TASK run on trivalent germanium bonded to three other Ge atoms near the Ge(001)/GeO2 interface (nitrided GeO2), 0.9 Å into the Ge from interface 2 (remark: one site in one model; one charge is only metastable; the same calculation in HSE06 failed its lab check on Si and SiC) finished: Et − Ev (+1/0), Ge = -0.56 eV, Et − Ev (0/-1), Ge = -0.02 eV